{"formula": "Al2Au3PdMg4", "sg": "C2, monoclinic", "xc": "MACE-MPA-0 (machine-learned potential)", "formation energy [eV per atom]": -0.5}
{"formula": "Ca3Sb2S4Te2", "sg": "R-3m, rhombohedral", "case": "(0001) in-plane biaxial strain of +0.75%", "xc": "HSE06+D3(BJ)", "volume [Å³ per atom]": 25}
{"formula": "CdPt3", "sg": "Pm-3m, cubic", "xc": "rev-vdW-DF2", "volume [Å³ per atom]": 16}
{"formula": "PtTi6Te2", "sg": "P-62m, hexagonal", "xc": "HSE06 hybrid DFT", "density of states within about 0.2 eV of the Fermi level [states/eV per atom]": 0.405}
{"formula": "Ga3InP2Sb2", "sg": "R3m, rhombohedral", "case": "[11-20]–[1-100] shear strain: +4.5%", "xc": "DFT-LDA", "energy relative to the unstrained cell [meV/atom]": 5.775, "shear stress [GPa]": 1.543}
{"formula": "PbGaSc3", "sg": "Pm-3m, cubic", "xc": "DFT-LDA", "formation energy [eV per atom]": -0.2}
{"formula": "ordered AlP0.6As0.4", "sg": "I-4m2, tetragonal", "xc": "PET-OMAD-S (machine-learned potential)", "elastic constant C44 [GPa]": 51.72, "Poisson's ratio (Hill average)": 0.282, "Vickers hardness (empirical estimate) [GPa]": 5.963, "longitudinal speed of sound in a polycrystal [km/s]": 6.657, "transverse speed of sound in a polycrystal [km/s]": 3.670, "elastic Debye temperature [K]": 438.6}
{"formula": "GeSb2S4", "sg": "R-3m, rhombohedral", "case": "(0001) in-plane biaxial strain of -1%", "xc": "HSE06 hybrid DFT", "calculated smallest direct gap [eV]": 0.773}
{"formula": "SrS3", "sg": "P-421m", "xc": "WC", "formation energy [eV per atom]": -1.1}
{"formula": "Rh4Zr4ZnMg3", "sg": "I4mm, tetragonal", "xc": "r2SCAN meta-GGA", "formation energy [eV per atom]": -0.6}
{"formula": "AlSrSi", "sg": "Cmcm, orthorhombic", "case": "cell parameters taken from CaAlSi", "xc": "HISS", "calculated band gap [eV]": 0.0, "experiment": "unstrained AlSrSi (phase not stated): band gap = 0 eV (a metal, no gap)"}
{"formula": "TiSiC2", "sg": "P-4m2, tetragonal", "xc": "SCAN+rVV10", "mean electron effective mass [electron masses]": 0.52}